Simulation summary

BiPtNbO5 [Pm, No. 6] by perturbation theory for the dielectric response (r2SCAN) → high-frequency dielectric constant ε∞ used in the polaron model 6.83
SrPtGe [I41md, No. 109] by DFT-r2SCAN → mean atomic volume 23.8 Å^3/atom
Ca3BiF4 [P4/mmm, No. 123] by r2SCAN+rVV10 → enthalpy of formation -3.47 eV/atom
CaRhP [Pnma, No. 62] by DFT-r2SCAN → enthalpy of formation -1.05 eV/atom
Sr2CuSbBr2 [R3m, No. 160] by r2SCAN+rVV10 with independent particles and HSE06's gap, where absorption reaches 1 per μm (remark: by direct transitions alone, 0.61 eV above the indirect gap) → photon energy at α = 1 × 10⁴ cm⁻¹ 2.07 eV
KIBr4 [I4/mcm, No. 140] by r2SCAN+rVV10 → calculated density 3.76 g cm⁻³, decomposition energy (negative if stable) -5 meV/atom, cohesive energy 2.10 eV/atom
MnAl2 [I4/mmm, No. 139] by DFT-r2SCAN → enthalpy of formation -0.20 eV/atom
Ru2TaGe [Fm-3m, No. 225] by DFT-PBEsol → mean atomic volume 14.5 Å^3/atom
PbBeGeO4 [I-4] by DFT-PBEsol → net magnetization 0.00 μ_B/atom
SnS [C2/m] by HSE06+D3 → theoretical bandgap 0.58 eV; vs measured: SnS (orthorhombic, Pnma): band gap = 1.08 eV
beta-Cd3TeO6 by DD-r2SCANH with spin-orbit coupling → bandgap difference (lowest direct − fundamental, DD-r2SCANH) 0.02 eV
LiSiBO4 [I-4, No. 82] by r2SCAN+rVV10 (remark: without LO-TO splitting) → highest-frequency Γ mode without LO–TO splitting 1002 1/cm